Crystal; Space group; Case; Theory; Result
Co₂PdSn₄; R3̄m, rhombohedral; +2.25% biaxial strain in the (0001) plane; AM05; density of states within about 0.2 eV of the Fermi level 0.685 states/eV per atom
NbSTe; P3m1, trigonal; on the lattice of VSTe; r2SCAN+rVV10; density of states within about 0.2 eV of the Fermi level 0.762 states/eV per atom
NbW; Cmmm; -; r2SCAN+D3(BJ); "density of states within about 0.2 eV of the Fermi level 0.646 states/eV per atom; mean Fermi velocity 7.337 10⁵ m/s; Drude plasma energy (mean over directions) 8.165 eV; resistivity times mean free path, ρλ (mean over directions) 6.805 10⁻¹⁶ Ω m²"
Au₂In₃; P3̄m1, trigonal; -; DFT-LDA; density of states within about 0.2 eV of the Fermi level 0.358 states/eV per atom
Hf₃Zn₂In; P4/mmm, tetragonal; +0.5% uniaxial strain along [001]; OFR2; density of states within about 0.2 eV of the Fermi level 0.740 states/eV per atom
TiPd2Zn; I4/mmm; -; r2SCAN meta-GGA; "density of states within about 0.2 eV of the Fermi level 0.692 states/eV per atom; mean Fermi velocity 1.618 10⁵ m/s; Drude plasma energy (mean over directions) 1.970 eV; Drude plasma energy (in the basal plane) 1.883 eV; Drude plasma energy (along c) 2.134 eV; resistivity times mean free path, ρλ (mean over directions) 47.91 10⁻¹⁶ Ω m²"
HfTi₂Te₆; P3̄1m, trigonal; -; rVV10; density of states within about 0.2 eV of the Fermi level 0.502 states/eV per atom
WTa₂S₅Te; P3m1, trigonal; -; DFT-LDA; density of states within about 0.2 eV of the Fermi level 0.707 states/eV per atom
Al₃W₂Mo; P2/m, monoclinic; -; HSE06 hybrid DFT; density of states within about 0.2 eV of the Fermi level 0.447 states/eV per atom
Ta₂Si; P3̄m1, trigonal; -3% biaxial strain in the (10-10) plane, other dimensions held; DFT-LDA; "density of states within about 0.2 eV of the Fermi level 0.423 states/eV per atom; mean Fermi velocity 5.469 10⁵ m/s"
Sc₃Te₂Se; P3̄m1, trigonal; -1.5% uniaxial strain along [0001]; r2SCAN meta-GGA; "density of states within about 0.2 eV of the Fermi level 0.736 states/eV per atom; energy relative to the unstrained cell 1.016 meV/atom; uniaxial stress, positive in tension -0.956 GPa"
CaPtN; P4₂/mmc, tetragonal; -; DFT (PBEsol); "density of states within about 0.2 eV of the Fermi level 0.289 states/eV per atom; shear modulus (Hill average) 52.50 GPa; Young's modulus (Hill average) 137.2 GPa; elastic constant C11 362.0 GPa; elastic constant C12 98.21 GPa; elastic constant C13 49.47 GPa"
Ba₂CuSi; R3m, rhombohedral; -; DFT-LDA; "density of states within about 0.2 eV of the Fermi level 0.689 states/eV per atom; mean Fermi velocity 3.595 10⁵ m/s"
ZrIr₂Zn; P4/mmm, tetragonal; +1.5% biaxial strain in the (110) plane; DFT (PBEsol); "density of states within about 0.2 eV of the Fermi level 0.235 states/eV per atom; mean Fermi velocity 5.690 10⁵ m/s; energy relative to the unstrained cell 8.802 meV/atom; mean in-plane stress, positive in tension 6.146 GPa"
TiPtRhZn; I4̄m2, tetragonal; on the lattice of TiPtNiZn; mBEEF; "density of states within about 0.2 eV of the Fermi level 0.383 states/eV per atom; mean Fermi velocity 6.046 10⁵ m/s"
Ta5Hg; P4/mmm; -; DFT-LDA; density of states within about 0.2 eV of the Fermi level 1.047 states/eV per atom